Simulation summary

Formula; Symmetry; System; Functional; Remark; Result
MoO adsorbed on the Mo (321) facet; -; -; rev-vdW-DF2; -; "d_min(Mo_ads-Mo_surf) 2.40 angstrom; shortest interfacial O–Mo bond, adsorbate O to surface Mo 2.02 angstrom; Mo–O bond length in the adsorbate 2.06 angstrom"
SeF4⁺ formation from gas-phase SeF5 (e⁻ + SeF5 → SeF4⁺ + F + 2e⁻); -; -; CCSD(T)//ωB97X-D3(BJ); not checked against measurements; Eth (thermochemical, 0 K) 13.66 eV
O_i defect in amorphous In-Ga oxide, cation ratio In:Ga = 1:1; -; at a site where it rests at charge 0 as a peroxide ion, with O bonded to Ga at 1.93 Å, and O bonded to Ga at 1.87 Å, Ga at 1.91 Å, Fermi level at the conduction band minimum, against ½O2; HSE06 (relaxed in HSE06); "a learned potential made the glass; not checked against measurements, and a related check on crystals missed; one site in one model"; "ΔEf (charge 0) 1.38 eV; ΔEf (charge -1) 0.54 eV; ΔEf (charge -2) -0.66 eV"
HfO2; Pca21; C on O's site next to interstitial H, charge -3, at a 4-fold site of O, C1 symmetry; HSE06 at r2SCAN's lattice; -; "mean H–Hf distance (defect H to 2 Hf neighbours) 2.000 angstrom; mean C–Hf distance (defect C to 4 Hf neighbours) 2.102 angstrom"
ZnEt2 adsorbed on TiN(111), with a full layer of O in the places of the next N; -; coverage 0.68 per nm², intact; r2SCAN+rVV10; an idealized termination; "deformation energy of the substrate 0.00 eV; adsorbate distortion energy 0.01 eV; interaction energy of the strained adsorbate and surface in the distortion/interaction analysis -0.55 eV; change in nonlocal dispersion energy on adsorption -0.40 eV"
5-atom Co cluster on the Rh(111) surface; -; lowest form found, unreacted with the surface; r2SCAN+rVV10; "this method missed its lab check; the slab's magnetism may be an artefact"; "Eb = [n E_adatom/slab − E_cluster/slab − (n − 1) E_slab]/n 0.47 eV; dissociation energy for loss of one atom as an isolated adatom 0.76 eV; binding energy per atom relative to free atoms (positive = bound) 4.28 eV; ΔE of fission into supported clusters of size 3 and 2 1.05 eV"
monoclinic O2Zr; P2_1/c, monoclinic; N-H pair (N_O–H_i), charge +2, at a 3-fold site of O, C1 symmetry, local vibrational mode: the highest of 3, mainly a stretch of N-H; r²SCAN; -; "harm. freq. 3391 cm⁻¹; wavenumber ν̃ in the harmonic approximation for ²H on the defect's H site 2477 cm⁻¹; harmonic wavenumber after ¹⁴N → ¹⁵N isotopic substitution at the defect N atom 3383 cm⁻¹"
transition state of the gas-phase reaction HfCpCl3 + SiF(OH)(OSiH3)2 → Hf(OSiF(OSiH3)2)Cl3 + CpH; -; "singlet path; second reactant: a molecular model of a silanol beside a fluoride; surface modeled: silica"; ωB97X-D3(BJ); another of the model's groups binds in the highest saddle, which may lie too low; "breaking Hf–C bond length 2.50 angstrom; Hf–C Mayer BO (bond being broken) 0.81; breaking H–O bond length 1.23 angstrom; H–O Mayer BO (bond being broken) 0.37; distance between the Hf and O atoms of the bond being made 2.09 angstrom; Mayer bond order of the forming Hf-O bond 0.63"
low-density a-InGaZnO4 (ρ = 5.24 g/cm³); -; "Ga atom (with a share of the trapped electrons; neighbours O at 1.84, 1.87 and 1.99 Å; nearest metal Ga at 2.57 Å; 1.45 Å from the defect) at an O vacancy (charge 0; the missing O was bonded to 2 Ga and 1 Zn; nearest metals Ga at 1.4 Å, Ga at 1.6 Å, Zn at 2.2 Å, Ga at 3.3 Å and In at 3.3 Å)"; LAK ΔSCF on r2SCAN geometries; "not checked against measurements; a learned potential made the glass"; Ga 2p XPS binding energy shift vs. the mean over Ga atoms in the defect-free film -0.22 eV
gaseous RhF2(OH)⁻; -; doublet, anion of: difluoro(hydroxo)rhodium; ωB97X-D3(BJ); -; "net atomic charge of rhodium in the Hirshfeld scheme 0.27 e; Hirshfeld q_min(F) -0.47 e; Hirshfeld charge of the most positive fluorine atom -0.43 e; Hirshfeld charge of the hydroxo ligand -0.38 e; integrated spin density on the Rh atom (Hirshfeld partitioning) 0.84; lowest Hirshfeld atomic spin density among the F atoms 0.00"
SiO2 on the polar faces of 4H-SiC (model 2); -; "C atom (bonded to 3 Si at 1.79 to 1.80 Å; 0.0 Å from the defect's centre; 0.8 Å into the 4H-SiC from the interface at the C face (000-1) of 4H-SiC) at a C dangling bond (backed by three Si) (charge -1; 0.8 Å into the 4H-SiC from the interface at the C face (000-1) of 4H-SiC) in a stack"; r2SCAN ΔSCF on HSE06 geometries; "atoms' shifts narrowly missed their lab check; one small model of the interface"; EB(C 1s, with defect) − EB(C 1s, same atom without defect) -2.29 eV
reaction C2F5CN(g) + e⁻ → C2F5⁻(g) + CN(g); -; parent molecule: pentafluoropropionitrile; ωB97M-V//ωB97X-D3(BJ); not checked against measurements; Eth (thermochemical, 0 K) 3.04 eV
In-O bond breaking by H3PO4(aq) in In2O3 modeled as an In(OH)2(H2O)-OIn(OH)2(H2O) cluster; -; 3 further explicit waters, etchant at 1 mol/L, a path on which the metal first binds the new group; r2SCAN-D4/SMD//B3LYP-D4; "this method missed its lab check; in ωB97M-V/SMD it lies below a neighboring minimum, so is no barrier from that side; includes the metal's uptake of water; the metal may hold too few waters; forms with a further bridge, which can be much lower, were left out"; free energy of the hydrogen-transfer transition state TS2 with respect to the isolated reactants at 25 °C -99.9 kJ/mol
clean InP(110); -; "reaction AsH2C(CH3)3(g) → AsHC(CH3)3* + H* (dissociative adsorption; AsHC(CH3)3 goes to the In atom and H to the P atom) at two bonded surface atoms (bare In and bare P), 1.47 nm² cell"; rev-vdW-DF2//r2SCAN+rVV10; not checked against measurements; "adsorption energy prior to reaction (negative values indicate binding) -0.86 eV; energy of reaction from isolated reactants to product -1.03 eV"
TiO2 in the rutile structure with N on 1 of the O sites and H on 1 of the interstitial sites in 8 formula units; -; lowest arrangement found, stress-free, space group Cm; GGA-PBEsol; "not checked against measurements; its symmetry isn't settled"; "lowest Γ-point optical phonon frequency (25-atom cell, no LO-TO splitting) 8 cm⁻¹; highest Γ-point optical phonon frequency (25-atom cell, without LO-TO splitting) 3106 cm⁻¹"
interstitial Cu atom in a-SiOₓ (x = 1.75); -; charge -1, mean over cells' lowest sites; r²SCAN; the glass is a bond-switching model; N↑ − N↓ 0 μB
Zr3Al3C5; P63/mmc; r2SCAN structure; PBEsol + Boltzmann transport with a constant mean free path; "the same calculation in r2SCAN missed its lab check; so anisotropic that a polycrystal's value can lie far from the mean; numerically unsure, as it hardly conducts in one direction"; nH(295 K) from the magnitude of the mean Hall coefficient 1.21 ×10²² cm⁻³
ytterbium-doped ZrO2, monoclinic P21/c polymorph, 6.25% cation-site substitution, 1.56% of O sites vacant as compensation; -; stress-free, one quasi-random Zr30Yb2O63 cell; r2SCAN+rVV10; not checked against measurements; relative energy with respect to the ferroelectric Pca2_1 phase -28.5 meV per formula unit
(0001)-oriented beta-Si3N4 with surface concentrations of 6.0 NH2/nm2 and 6.0 NH/nm2; -; reaction N-H* + SiH3(NMe2) → N-SiH3* + HNMe2 (first ligand exchange), 1.50 nm² cell; transition-state theory on r2SCAN+rVV10; this method missed its lab check on barriers; "log10 of the first-order rate constant in s⁻¹ for barrier crossing from the adsorbed state at 300 °C 2.6; log10 of the first-order rate constant in s⁻¹ for barrier crossing from the adsorbed state at 400 °C 3.9"
amorphous In-Ga-Zn-O (In:Ga:Zn = 3:1:2); -; "Zn atom (neighbours O at 1.97, 1.99 and 1.99 Å; H at 1.63 Å; nearest metal Zn at 2.84 Å; 1.63 Å from the defect) at interstitial H (charge -1; as H on metal; nearest metals Zn at 1.6 Å, Zn at 1.7 Å, Ga at 3.1 Å, In at 3.3 Å and In at 3.3 Å)"; LAK ΔSCF on r2SCAN geometries; "not checked against measurements; a learned potential made the glass; usually not the lowest form at this charge; without the cell's charged background, about 0.2 eV higher per unit of positive charge"; Zn 2p XPS binding energy shift vs. the mean over Zn atoms in the defect-free film -0.14 eV
HfSiO4 on Si(001); -; "O atom (bonded to 2 Si at 1.64 Å with an angle of 144°; 4.1 Å from the defect's centre; 0.1 Å into the Si from the interface) at a Si dangling bond (backed by three Si) (charge 0; spin moment 1 μB; 0.6 Å into the Si from the interface) in a stack"; PBEsol ΔSCF on HSE06 geometries; "atoms' shifts narrowly missed their lab check; one small model of the interface"; "O 1s core-level shift in the initial-state approximation, with respect to the same atom in the absence of the defect 0.01 eV; final-state term of ΔEB(O 1s) relative to the same atom in the defect-free model 0.00 eV"
bare W(110); -; full inhibitor layer of trichloro(propyl)silane (bound by Si(nPr)Cl3 → SiC3H7* + 3 Cl*), 1.48 nm² cell, 1.3 molecules per nm²; r2SCAN+rVV10; -; Φ 4.08 eV
α-cristobalite SiO2(101) with 4.9 single silanols per nm²; -; "band of the bend of CH bonded to two C and Hf (mixed with the C-C stretch of CH bonded to two C and Hf; the highest in wavenumber of 6 such; 2 modes per cell) at the reacting site after the step O-Hf(C5H5)(NMe2)2* → O-HfH(C5H5)(NMe2)* + MeN=CH2 (earlier: HfCp(NMe2)3 binds at O-H and loses NMe2 as HNMe2), 1.6 nm² cell"; GGA-PBEsol; "such values missed their lab check in r2SCAN+rVV10; the product may have lower forms"; ω_harm (intensity-weighted mean) 1423 cm⁻¹
zinc-blende TeZn; -; As atom occupying a Zn lattice site, with the pure elements as reservoirs; rev-vdW-DF2 with HSE06 band edges; not checked against measurements; "defect formation enthalpy with the Fermi energy at midgap 2.43 eV; most stable charge state with the Fermi level at midgap 1 e"